Formula & Symmetry & System & Theory & Volume per atom [Å^3/atom] \\
\hline
Mo$_4$TaTi & P2/m & - & DFT-r2SCAN & 16.1 \\
Na3VF8 & Cmcm & - & PBE+U & 15.3 \\
Al$_2$CoPt & P4/mmm & at 6 GPa & DFT-PBE & 12.8 \\
ordered Sn$_{0.25}$Si$_{0.25}$Ge$_{0.5}$ & Cm & -1% biaxial strain in the (001) plane & PET-OMat-S (machine-learned potential) & 25.3 \\
NbO$_8$Ti$_3$ & C2/m & - & PET-MAD-S 1.6 (machine-learned potential) & 10.8 \\
NTiW & P31m & -2.4% biaxial strain in the (0001) plane & DFT-PBE & 11.9 \\
ordered BaZr$_{0.5}$Ti$_{0.5}$O$_3$ & Fm-3m & +1% biaxial strain in the (001) plane & DFT-PBEsol & 13.7 \\
AuIn3PAs3 & Amm2 & - & SevenNet-l3i5 (machine-learned potential) & 27.6 \\